DFT results

We ran r²SCAN on HSE06 geometries on Cl on C's site next to P on Si's site in 4H-SiC in P63mc (4H polytype, charge +1, spin 1/2, on the hexagonal site of C and the hexagonal site of Si, about Cs symmetry, nucleus: Si with 4 C at 1.88 to 1.90 Å, 2.65 Å from the atom with the most spin, mean of 2 alike) and found that its net spin within the atom's Voronoi cell is 0.051 electrons.

We ran DD-PBE0 on HSE06 geometries on Al on Sn's site next to In on Sn's site in rutile SnO2 in P42/mnm (charge -1, spin 1/2, about Cs symmetry, nucleus: Sn with 6 O at 2.02 to 2.11 Å, 3.72 Å from the atom with the most spin) and found that its net spin within the atom's Voronoi cell is 0.000 electrons.

We ran r²SCAN on HSE06 geometries on Mg on In's site next to a vacancy of P in zinc-blende InP in F-43m (charge +1, spin 1/2, about C3v symmetry, nucleus: In with 4 P at 2.55 to 2.59 Å, 4.02 Å from the atom with the most spin, mean of 6 alike) (remark: this charge is never the stable one) and found that its net spin within the atom's Voronoi cell is 0.006 electrons.

We ran DD-PBE0 on HSE06 geometries on a complex of a nitrogen substitutional on oxygen and a silicon substitutional on lanthanum in A-type La₂O₃ (charge -1, spin 1/2, on the O site with 4 La at a mean 2.39 Å, about C1 symmetry, nucleus: La with 7 O at 2.32 to 2.79 Å, 3.86 Å from the atom with the most spin) (remark: this charge is never the stable one; the cell is far too small for this state) and found that its net spin within the atom's Voronoi cell is 0.005 electrons.

We ran HSE06 on a complex of a niobium substitutional on hafnium and an oxygen interstitial in monoclinic HfO₂ (charge -2, spin 1/2, about C1 symmetry, nucleus: Hf with 7 O at 2.03 to 2.33 Å, 3.41 Å from the atom with the most spin) and found that its net spin within the atom's Voronoi cell is 0.003 electrons and its d contribution to the site's PAW-sphere spin magnetisation is 0.003 electrons.

When Os on Ti's site in rutile TiO2 in P42/mnm (charge +3, spin 1/2, about D2h symmetry, nucleus: Os with 6 O at 1.84 to 1.88 Å, part of the defect and with the most spin) is calculated with PBEsol on HSE06 geometries, the net spin within the atom's Voronoi cell is 0.583 electrons.

When a complex of a carbon substitutional on nitrogen and a calcium substitutional on aluminum in w-AlN (charge +1, spin 1/2, about Cs symmetry, nucleus: Al with 4 N at 1.85 to 1.91 Å, 1.91 Å from the atom with the most spin, mean of 2 alike) is calculated with PBEsol on HSE06 geometries (remark: this charge is never the stable one), the net spin within the atom's Voronoi cell is -0.002 electrons.

We ran r²SCAN on HSE06 geometries on an osmium substitutional on aluminum in sapphire (Al₂O₃) (charge +1, spin 1, about C1 symmetry, nucleus: O with 3 Al at 1.85 to 2.00 Å and 1 Os at 1.99 Å, 1.99 Å from the atom with the most spin) (remark: not fully relaxed) and found that its net spin within the atom's Voronoi cell is 0.066 electrons.

When a chromium substitutional on silicon in zinc-blende Si₀.₅Ge₀.₅ (an ordered alloy, charge 0, spin 1, about Td symmetry, nucleus: Ge with 3 Si at 2.39 Å and 1 Cr at 2.48 Å, 2.48 Å from the atom with the most spin, mean of 4 alike) is calculated with HSE06 (remark: may be spin-contaminated), the net spin within the atom's Voronoi cell is -0.202 electrons, the s contribution to the site's PAW-sphere spin magnetisation is -0.024 electrons, the p-projected spin magnetization within the atom's PAW sphere is -0.132 electrons and the d contribution to the site's PAW-sphere spin magnetisation is 0.007 electrons.

We ran HSE06 on a complex of a tungsten substitutional on hafnium and the hydrogen interstitial in ordered Hf₀.₅Zr₀.₅O₂ in Pc (polar orthorhombic phase, Hf and Zr in alternate (001) planes, charge 0, spin 1/2, about C1 symmetry, nucleus: W with 1 H at 1.65 Å and 7 O at 2.05 to 2.22 Å, part of the defect and with the most spin) and found that its net spin within the atom's Voronoi cell is 0.795 electrons, its s contribution to the site's PAW-sphere spin magnetisation is 0.036 electrons, its p-projected spin magnetization within the atom's PAW sphere is 0.003 electrons and its d contribution to the site's PAW-sphere spin magnetisation is 0.775 electrons.

When a complex of a manganese substitutional on gallium and the beryllium interstitial in wurtzite GaN in P6₃mc (charge +2, spin 2, about Cs symmetry, nucleus: Ga with 4 N at 1.92 to 1.95 Å, 3.24 Å from the atom with the most spin, mean of 2 alike) is calculated with DD-PBE0 on HSE06 geometries, the net spin within the atom's Voronoi cell is 0.013 electrons.

When a complex of a titanium substitutional on gallium and an oxygen interstitial in β-Ga₂O₃ in C2/m (charge 0, spin 1/2, on the Ga site with 6 O at a mean 2.00 Å, about C1 symmetry, nucleus: Ti with 7 O at 1.92 to 2.22 Å, part of the defect, 1.93 Å from the atom with the most spin) is calculated with DD-PBE0 on HSE06 geometries (remark: this charge is never the stable one), the net spin within the atom's Voronoi cell is -0.027 electrons.

When a complex of a phosphorus substitutional on silicon and a titanium substitutional on silicon in beta-Si₃N₄ (charge -2, spin 1/2, about C1 symmetry, nucleus: Si with 4 N at 1.69 to 1.76 Å, 3.02 Å from the atom with the most spin) is calculated with PBEsol on HSE06 geometries, the net spin within the atom's Voronoi cell is 0.035 electrons.

We ran PBEsol on HSE06 geometries on a cobalt substitutional on silicon in Si₂N₂O in Cmc2₁ (charge +1, spin 3, about C1 symmetry, nucleus: Si with 1 O at 1.61 Å and 3 N at 1.71 to 1.75 Å, 3.09 Å from the atom with the most spin) (remark: not a gapped ground state in this method) and found that its net spin within the atom's Voronoi cell is 0.017 electrons.

We ran HSE06 on C on O's site next to Nb on Zr's site in monoclinic ZrO2 in P21/c (charge -2, spin 1/2, on the O site with 4 Zr at a mean 2.21 Å, about C1 symmetry, nucleus: Zr with 6 O at 2.08 to 2.30 Å and 1 C at 2.15 Å, 3.3 Å from the atom with the most spin) and found that its net spin within the atom's Voronoi cell is 0.000 electrons and its s contribution to the site's PAW-sphere spin magnetisation is -0.001 electrons.

When Cr on Ge's site in diamond-cubic Ge in Fd-3m (at the measured lattice, charge 0, spin 1, about Td symmetry, nucleus: Ge with 3 Ge at 2.45 Å and 1 Cr at 2.48 Å, 2.48 Å from the atom with the most spin, mean of 4 alike) is calculated with DD-PBE0 on HSE06 geometries (remark: may be spin-contaminated), the net spin within the atom's Voronoi cell is -0.122 electrons.

We ran r²SCAN on HSE06 geometries on a complex of a silicon antisite on the hafnium site and a titanium substitutional on hafnium in hafnon (HfSiO₄) (charge +1, spin 1/2, about C1 symmetry, nucleus: Si with 5 O at 1.72 to 1.85 Å and 1 Si at 2.53 Å, part of the defect, 3.05 Å from the atom with the most spin) and found that its net spin within the atom's Voronoi cell is -0.002 electrons.

When Ca on Y's site next to Zr on Y's site in cubic Y2O3 in Ia-3 (charge -1, spin 1/2, on the Y site with 6 O at a mean 2.28 Å and the Y site with 6 O at a mean 2.28 Å, about C1 symmetry, nucleus: Y with 6 O at 2.27 to 2.33 Å, 3.82 Å from the atom with the most spin) is calculated with DD-PBE0 on HSE06 geometries, the net spin within the atom's Voronoi cell is 0.100 electrons.

We ran PBEsol on HSE06 geometries on a complex of a zirconium substitutional on silicon and the lithium interstitial in low quartz (SiO₂) (charge 0, spin 1/2, about C2 symmetry, nucleus: Si with 4 O at 1.59 to 1.62 Å, 3.2 Å from the atom with the most spin, mean of 2 alike) and found that its net spin within the atom's Voronoi cell is 0.004 electrons.

We ran HSE06 on a silver substitutional on titanium in tetragonal SrTiO₃ (charge -2, spin 1/2, about Ci symmetry, nucleus: Ti with 6 O at 1.84 to 2.01 Å, 3.89 Å from the atom with the most spin, mean of 2 alike) (remark: some of the distortion may be the host's own) and found that its net spin within the atom's Voronoi cell is 0.020 electrons, its s contribution to the site's PAW-sphere spin magnetisation is 0.003 electrons, its p-projected spin magnetization within the atom's PAW sphere is 0.005 electrons and its d contribution to the site's PAW-sphere spin magnetisation is 0.019 electrons.

When a complex of a substitutional gold atom and the manganese interstitial in diamond cubic Si in Fd3̄m (charge -1, spin 5/2, about C3v symmetry, nucleus: Si with 4 Si at 2.32 to 2.44 Å and 1 Mn at 2.50 Å, 2.5 Å from the atom with the most spin, mean of 3 alike) is calculated with r²SCAN on HSE06 geometries (remark: sensitive to the k-mesh), the net spin within the atom's Voronoi cell is 0.077 electrons.

When a substitutional gold atom in diamond (C) (charge 0, spin 3/2, about Td symmetry, nucleus: C with 4 C at 1.49 to 1.56 Å, 2.59 Å from the atom with the most spin, mean of 12 alike) is calculated with r²SCAN on HSE06 geometries, the net spin within the atom's Voronoi cell is 0.007 electrons.

When a platinum substitutional on magnesium in periclase (MgO) (charge 0, spin 1, about Oh symmetry, nucleus: Pt with 6 O at 2.23 Å, part of the defect and with the most spin) is calculated with HSE06, the net spin within the atom's Voronoi cell is 1.348 electrons, the s contribution to the site's PAW-sphere spin magnetisation is -0.003 electrons, the p-projected spin magnetization within the atom's PAW sphere is 0.001 electrons and the d contribution to the site's PAW-sphere spin magnetisation is 1.363 electrons.

When a complex of a silicon substitutional on germanium and a vacant germanium site in tetragonal GeO₂ (charge -3, spin 1/2, about C1 symmetry, nucleus: Si with 6 O at 1.76 to 1.81 Å, part of the defect, 1.8 Å from the atom with the most spin) is calculated with PBEsol on HSE06 geometries, the net spin within the atom's Voronoi cell is -0.007 electrons.

When a complex of a sulfur substitutional on oxygen and a vacant zinc site in B4 ZnO (charge +1, spin 1/2, about C1 symmetry, nucleus: Zn with 4 O at 1.94 to 1.98 Å, 3.57 Å from the atom with the most spin) is calculated with DD-PBE0 on HSE06 geometries, the net spin within the atom's Voronoi cell is 0.005 electrons.